| Compound | Space group | Theory | Result |
|---|---|---|---|
| wurtzite magnesium selenide | P6$_{3}$mc, #186 | r²SCAN+rVV10 | maximum thickness-mode coupling k_t² for longitudinal bulk acoustic waves 4.5 %; largest d$_{33}$ over all crystal orientations 11.1 pC/N; maximum longitudinal piezoelectric stress coefficient 0.48 C/m²; highest e$_{31}$,f of a substrate-clamped film 0.43 C/m²; largest g$_{33}$ over all crystal orientations 159.4 mV m/N; max. harvester FoM e$_{31}$,f²/ε 2.9 GPa |
| TbScTa$_{2}$O$_{8}$ (terbium scandium tantalum oxide) | P2, #3 | r²SCAN | maximum thickness-mode coupling k_t² for longitudinal bulk acoustic waves 6.6 %; maximum longitudinal piezoelectric stress coefficient 1.61 C/m²; highest e$_{31}$,f of a substrate-clamped film 4.12 C/m²; hydrostatic piezoelectric coefficient d$_{h}$ 4.3 pC/N; lowest eigenvalue of the piezoelectric strain tensor d$_{3jk}$ (field along polar axis 3) -7.5 pC/N; maximum thickness-shear electromechanical coupling coefficient k² 49.6 % |
| NaBaCoH$_{6}$ (sodium barium cobalt hydride) | P6$_{3}$mc, #186 | r²SCAN | maximum thickness-mode coupling k_t² for longitudinal bulk acoustic waves 4.9 %; largest d$_{33}$ over all crystal orientations 17.5 pC/N; maximum longitudinal piezoelectric stress coefficient 0.46 C/m²; highest e$_{31}$,f of a substrate-clamped film 0.60 C/m²; largest g$_{33}$ over all crystal orientations 169.0 mV m/N; max. harvester FoM e$_{31}$,f²/ε 3.8 GPa |
| CsNa2Li2Cl5 | Amm2 | r²SCAN | maximum thickness-mode coupling k_t² for longitudinal bulk acoustic waves 19.3 %; largest d$_{33}$ over all crystal orientations 37.4 pC/N; maximum longitudinal piezoelectric stress coefficient 0.61 C/m²; highest e$_{31}$,f of a substrate-clamped film 0.42 C/m²; largest g$_{33}$ over all crystal orientations 439.1 mV m/N; max. harvester FoM e$_{31}$,f²/ε 2.4 GPa |
| monoclinic Ga2S3 | Cc | r²SCAN | maximum thickness-mode coupling k_t² for longitudinal bulk acoustic waves 0.5 %; largest d$_{33}$ over all crystal orientations 3.2 pC/N; maximum longitudinal piezoelectric stress coefficient 0.17 C/m²; highest e$_{31}$,f of a substrate-clamped film 0.24 C/m²; largest g$_{33}$ over all crystal orientations 43.2 mV m/N; max. harvester FoM e$_{31}$,f²/ε 0.5 GPa |
| scheelite-type sodium bismuth tungstate | I-4, #82 | r²SCAN | maximum thickness-mode coupling k_t² for longitudinal bulk acoustic waves 0.0 %; largest d$_{33}$ over all crystal orientations 4.4 pC/N; maximum longitudinal piezoelectric stress coefficient 0.09 C/m²; highest e$_{31}$,f of a substrate-clamped film 0.67 C/m²; largest g$_{33}$ over all crystal orientations 15.5 mV m/N; max. harvester FoM e$_{31}$,f²/ε 1.5 GPa |
| NbK$_{2}$O$_{3}$F | I4mm, #107 | r²SCAN+rVV10 | maximum thickness-mode coupling k_t² for longitudinal bulk acoustic waves 4.8 %; largest d$_{33}$ over all crystal orientations 13.2 pC/N; maximum longitudinal piezoelectric stress coefficient 0.57 C/m²; highest e$_{31}$,f of a substrate-clamped film 0.63 C/m²; largest g$_{33}$ over all crystal orientations 103.2 mV m/N; max. harvester FoM e$_{31}$,f²/ε 1.9 GPa |
| Ca2CdP2 | Cmc21 | r²SCAN+rVV10 | maximum thickness-mode coupling k_t² for longitudinal bulk acoustic waves 5.8 %; largest d$_{33}$ over all crystal orientations 19.3 pC/N; maximum longitudinal piezoelectric stress coefficient 0.77 C/m²; highest e$_{31}$,f of a substrate-clamped film 0.95 C/m²; largest g$_{33}$ over all crystal orientations 114.1 mV m/N; max. harvester FoM e$_{31}$,f²/ε 5.8 GPa |
| KTbCr2O8 | P212121 | r²SCAN | maximum thickness-mode coupling k_t² for longitudinal bulk acoustic waves 0.2 %; largest d$_{33}$ over all crystal orientations 2.6 pC/N; maximum longitudinal piezoelectric stress coefficient 0.13 C/m²; highest e$_{31}$,f of a substrate-clamped film 0.35 C/m²; largest g$_{33}$ over all crystal orientations 28.5 mV m/N; max. harvester FoM e$_{31}$,f²/ε 1.5 GPa |
| sodium peroxide | P-62m, #189 | r²SCAN | maximum thickness-mode coupling k_t² for longitudinal bulk acoustic waves 0.6 %; largest d$_{33}$ over all crystal orientations 2.4 pC/N; maximum longitudinal piezoelectric stress coefficient 0.17 C/m²; highest e$_{31}$,f of a substrate-clamped film 0.23 C/m²; largest g$_{33}$ over all crystal orientations 56.1 mV m/N; max. harvester FoM e$_{31}$,f²/ε 1.2 GPa |
| BaZnBO$_{3}$F | P-6, #174 | r²SCAN | maximum thickness-mode coupling k_t² for longitudinal bulk acoustic waves 0.5 %; largest d$_{33}$ over all crystal orientations 3.2 pC/N; maximum longitudinal piezoelectric stress coefficient 0.25 C/m²; largest g$_{33}$ over all crystal orientations 40.3 mV m/N; hydrostatic piezoelectric coefficient d$_{h}$ 0.0 pC/N; highest piezoelectric charge constant in shear 6.4 pC/N |
| LiCaYN$_{2}$ (lithium calcium yttrium nitride) | P3m1, #156 | r²SCAN+rVV10 | maximum thickness-mode coupling k_t² for longitudinal bulk acoustic waves 4.1 %; largest d$_{33}$ over all crystal orientations 13.8 pC/N; maximum longitudinal piezoelectric stress coefficient 1.23 C/m²; highest e$_{31}$,f of a substrate-clamped film 1.39 C/m²; largest g$_{33}$ over all crystal orientations 61.0 mV m/N; max. harvester FoM e$_{31}$,f²/ε 8.4 GPa |
| NaLiI$_{2}$ (sodium lithium iodide) | Pmc2$_{1}$, #26 | r²SCAN+rVV10 | maximum thickness-mode coupling k_t² for longitudinal bulk acoustic waves 10.6 %; maximum longitudinal piezoelectric stress coefficient 0.29 C/m²; highest e$_{31}$,f of a substrate-clamped film 0.39 C/m²; max. harvester FoM e$_{31}$,f²/ε 3.4 GPa; hydrostatic piezoelectric coefficient d$_{h}$ 1.2 pC/N |
| Cs$_{2}$NaNbS$_{4}$ (cesium sodium niobium sulfide) | I-42m, #121 | r²SCAN+rVV10 | maximum thickness-mode coupling k_t² for longitudinal bulk acoustic waves 10.9 %; maximum longitudinal piezoelectric stress coefficient 0.43 C/m²; hydrostatic piezoelectric coefficient d$_{h}$ 0.0 pC/N |
| lithium tetrachlorozincate | Pmn2$_{1}$, #31 | r²SCAN+rVV10 | maximum thickness-mode coupling k_t² for longitudinal bulk acoustic waves 7.1 %; largest d$_{33}$ over all crystal orientations 14.9 pC/N; maximum longitudinal piezoelectric stress coefficient 0.31 C/m²; highest e$_{31}$,f of a substrate-clamped film 0.26 C/m²; largest g$_{33}$ over all crystal orientations 309.9 mV m/N; max. harvester FoM e$_{31}$,f²/ε 1.5 GPa |
| barium bromide chloride | F-43m, #216 | r²SCAN+rVV10 | maximum thickness-mode coupling k_t² for longitudinal bulk acoustic waves 2.0 %; largest d$_{33}$ over all crystal orientations 14.9 pC/N; maximum longitudinal piezoelectric stress coefficient 0.23 C/m²; largest g$_{33}$ over all crystal orientations 218.8 mV m/N; hydrostatic piezoelectric coefficient d$_{h}$ 0.0 pC/N; highest piezoelectric charge constant in shear 25.9 pC/N |
| sodium fluoroborate | Pmn2$_{1}$, #31 | r²SCAN | maximum thickness-mode coupling k_t² for longitudinal bulk acoustic waves 27.5 %; maximum longitudinal piezoelectric stress coefficient 0.78 C/m²; highest e$_{31}$,f of a substrate-clamped film 1.29 C/m²; max. harvester FoM e$_{31}$,f²/ε 24.4 GPa; maximum thickness-shear electromechanical coupling coefficient k² 48.6 % |
| LiNbO3-type zinc metatitanate | - | r²SCAN | maximum thickness-mode coupling k_t² for longitudinal bulk acoustic waves 11.0 %; largest d$_{33}$ over all crystal orientations 20.0 pC/N; maximum longitudinal piezoelectric stress coefficient 3.13 C/m²; highest e$_{31}$,f of a substrate-clamped film 3.00 C/m²; largest g$_{33}$ over all crystal orientations 53.3 mV m/N; max. harvester FoM e$_{31}$,f²/ε 24.0 GPa |
| BiAlO3 | R3m | r²SCAN | maximum thickness-mode coupling k_t² for longitudinal bulk acoustic waves 36.1 %; largest d$_{33}$ over all crystal orientations 89.6 pC/N; maximum longitudinal piezoelectric stress coefficient 5.19 C/m²; largest g$_{33}$ over all crystal orientations 112.0 mV m/N; hydrostatic piezoelectric coefficient d$_{h}$ 18.4 pC/N; highest piezoelectric charge constant in shear 184.8 pC/N |
| Ba2Mg2SeS3 | Cm | r²SCAN+rVV10 | maximum thickness-mode coupling k_t² for longitudinal bulk acoustic waves 4.1 %; maximum longitudinal piezoelectric stress coefficient 0.79 C/m²; highest e$_{31}$,f of a substrate-clamped film 1.12 C/m²; max. harvester FoM e$_{31}$,f²/ε 5.8 GPa; maximum thickness-shear electromechanical coupling coefficient k² 7.6 % |
| ScCs$_{3}$Ge$_{3}$Cl$_{12}$ | R3m, #160 | r²SCAN+rVV10 | maximum thickness-mode coupling k_t² for longitudinal bulk acoustic waves 19.0 %; largest d$_{33}$ over all crystal orientations 27.6 pC/N; maximum longitudinal piezoelectric stress coefficient 0.86 C/m²; highest e$_{31}$,f of a substrate-clamped film 0.37 C/m²; largest g$_{33}$ over all crystal orientations 215.8 mV m/N; max. harvester FoM e$_{31}$,f²/ε 1.2 GPa |
| C$_{2}$HN$_{3}$ | Cc, #9 | r²SCAN | maximum thickness-mode coupling k_t² for longitudinal bulk acoustic waves 6.0 %; largest d$_{33}$ over all crystal orientations 3.0 pC/N; maximum longitudinal piezoelectric stress coefficient 1.56 C/m²; largest g$_{33}$ over all crystal orientations 44.4 mV m/N; hydrostatic piezoelectric coefficient d$_{h}$ 1.9 pC/N; highest piezoelectric charge constant in shear 5.1 pC/N |
| rubidium germanium bromide | Pna2$_{1}$, #33 | r²SCAN+rVV10 | maximum thickness-mode coupling k_t² for longitudinal bulk acoustic waves 4.8 %; largest d$_{33}$ over all crystal orientations 12.9 pC/N; maximum longitudinal piezoelectric stress coefficient 0.36 C/m²; highest e$_{31}$,f of a substrate-clamped film 0.08 C/m²; largest g$_{33}$ over all crystal orientations 151.9 mV m/N; max. harvester FoM e$_{31}$,f²/ε 0.1 GPa |
| Li$_{3}$VS$_{4}$ (lithium vanadium sulfide) | P-43m, #215 | r²SCAN | maximum thickness-mode coupling k_t² for longitudinal bulk acoustic waves 0.1 %; largest d$_{33}$ over all crystal orientations 3.8 pC/N; maximum longitudinal piezoelectric stress coefficient 0.03 C/m²; highest e$_{31}$,f of a substrate-clamped film 0.04 C/m²; largest g$_{33}$ over all crystal orientations 107.5 mV m/N; max. harvester FoM e$_{31}$,f²/ε 0.0 GPa |
| NaLiY$_{2}$O$_{4}$ (sodium lithium yttrium oxide) | C2, #5 | r²SCAN | maximum thickness-mode coupling k_t² for longitudinal bulk acoustic waves 9.2 %; largest d$_{33}$ over all crystal orientations 19.3 pC/N; maximum longitudinal piezoelectric stress coefficient 1.97 C/m²; highest e$_{31}$,f of a substrate-clamped film 2.56 C/m²; largest g$_{33}$ over all crystal orientations 76.6 mV m/N; max. harvester FoM e$_{31}$,f²/ε 25.2 GPa |
| K$_{2}$BaSnS$_{4}$ (potassium barium tin sulfide) | Cm, #8 | r²SCAN+rVV10 | maximum thickness-mode coupling k_t² for longitudinal bulk acoustic waves 10.7 %; largest d$_{33}$ over all crystal orientations 35.6 pC/N; maximum longitudinal piezoelectric stress coefficient 0.57 C/m²; highest e$_{31}$,f of a substrate-clamped film 0.84 C/m²; largest g$_{33}$ over all crystal orientations 361.2 mV m/N; max. harvester FoM e$_{31}$,f²/ε 7.7 GPa |
| SrAlSiH | P3m1 | r²SCAN | maximum thickness-mode coupling k_t² for longitudinal bulk acoustic waves 3.3 %; largest d$_{33}$ over all crystal orientations 8.8 pC/N; maximum longitudinal piezoelectric stress coefficient 0.62 C/m²; highest e$_{31}$,f of a substrate-clamped film 0.41 C/m²; largest g$_{33}$ over all crystal orientations 54.8 mV m/N; max. harvester FoM e$_{31}$,f²/ε 1.1 GPa |
| WBa$_{3}$O$_{5}$Cl$_{2}$ | Amm2, #38 | r²SCAN+rVV10 | maximum thickness-mode coupling k_t² for longitudinal bulk acoustic waves 6.7 %; maximum longitudinal piezoelectric stress coefficient 0.64 C/m²; hydrostatic piezoelectric coefficient d$_{h}$ 6.5 pC/N; lowest eigenvalue of the piezoelectric strain tensor d$_{3jk}$ (field along polar axis 3) -1.7 pC/N |
| AlNaSiS$_{4}$ | I-4, #82 | r²SCAN | maximum thickness-mode coupling k_t² for longitudinal bulk acoustic waves 5.0 %; largest d$_{33}$ over all crystal orientations 18.1 pC/N; maximum longitudinal piezoelectric stress coefficient 0.43 C/m²; largest g$_{33}$ over all crystal orientations 228.0 mV m/N; hydrostatic piezoelectric coefficient d$_{h}$ 0.0 pC/N; highest piezoelectric charge constant in shear 78.7 pC/N |
| strontium bromide | Pmn2$_{1}$, #31 | r²SCAN | maximum thickness-mode coupling k_t² for longitudinal bulk acoustic waves 1.2 %; largest d$_{33}$ over all crystal orientations 4.6 pC/N; maximum longitudinal piezoelectric stress coefficient 0.19 C/m²; highest e$_{31}$,f of a substrate-clamped film 0.17 C/m²; largest g$_{33}$ over all crystal orientations 72.5 mV m/N; max. harvester FoM e$_{31}$,f²/ε 0.4 GPa |
| Sm$_{3}$WO$_{9}$B | P6$_{3}$, #173 | r²SCAN | maximum thickness-mode coupling k_t² for longitudinal bulk acoustic waves 1.7 %; largest d$_{33}$ over all crystal orientations 4.2 pC/N; maximum longitudinal piezoelectric stress coefficient 0.71 C/m²; highest e$_{31}$,f of a substrate-clamped film 0.51 C/m²; largest g$_{33}$ over all crystal orientations 31.1 mV m/N; max. harvester FoM e$_{31}$,f²/ε 2.0 GPa |
| KGeIO$_{6}$ | P312, #149 | r²SCAN | maximum thickness-mode coupling k_t² for longitudinal bulk acoustic waves 0.0 %; largest d$_{33}$ over all crystal orientations 0.1 pC/N; maximum longitudinal piezoelectric stress coefficient 0.00 C/m²; highest e$_{31}$,f of a substrate-clamped film 0.03 C/m²; largest g$_{33}$ over all crystal orientations 1.6 mV m/N; max. harvester FoM e$_{31}$,f²/ε 0.0 GPa |